Computed values

| Formula | Symmetry | System | expt. | Method | Result |
|---|---|---|---|---|---|
| RuGa₂ | Fddd | at a pressure of 3 GPa | RuGa2 (Fddd) at ambient pressure: band gap = 0.42 eV | HSE03 | theoretical Eg 0.45 eV |
| PtAg8 | I4/mmm | - | - | DFT-r2SCAN | atomic volume 17.0 Å³ per atom |
| Ca₃Y₂LuRh₆ | Cmmm | - | - | optB88-vdW | near-Fermi-level density of states (DOS, window half-width ≈ 0.4 eV) 0.410 states/eV per atom |
| Cu₄Sb | I4/m | - | - | HSE12 | theoretical Eg 0.00 eV |
| CdZn₃Se₃Te | P3m1 | - | - | MN15-L | theoretical Eg 1.05 eV |
| V₄CP₂N | P3̄m1 | - | - | PET-OMat-S (machine-learned potential) | ΔEf -0.82 eV/atom |
| Ba₂BeN₂ | I4/mmm | uniaxially strained by +0.75% along [100] | - | DFT-PBEsol | theoretical direct band gap 0.756 eV |
| B2 TiCo | Pm3̄m | +3% equibiaxial strain in (110), other strain components zero | - | DFT-PBEsol | near-Fermi-level density of states (DOS, window half-width ≈ 0.2 eV) 1.017 states/eV per atom; mean magnitude of the group velocity on the Fermi surface 3.114 10⁵ m/s; spin polarization near the Fermi level 29.26 %; largest on-site spin moment 0.946 μB; elastic strain energy 27.12 meV atom⁻¹; avg. in-plane stress (+ = tension) 10.81 GPa |